Simulation summary

Within r²SCAN, ScTaIr₂ (Pm, no. 6) is found to have a size of the Ta NMR quadrupolar coupling C_Q of 375 MHz and a highest nuclear quadrupole resonance frequency of tantalum of 79.1 MHz.
Within r2SCAN shifted to the HSE06 gap, TlAl(BO₃)₂ (R-3, no. 148) is found to have a n(0) of 1.90, an ε_∞ of 3.60, a refractive index at a wavelength of 589 nm of 1.94, a double refraction at long wavelengths of 0.089, a Δn at 589 nm of 0.099 and an Abbe value of 32.
Within r²SCAN, La₃Os (Pnma, no. 62) is found to have a perceptual lightness L* of 79, a CIELAB a* (+ red, − green) of 1, a CIE b* of 1 and a CIE 1976 a,b chroma of 1.
Within r2SCAN+rVV10, C₅H₈O₃S (P-1, no. 2) is found to have an E_above_hull of 195 meV/atom, a cohesive energy of 4.46 eV atom⁻¹ and a theoretical density of 1.61 g/cm³.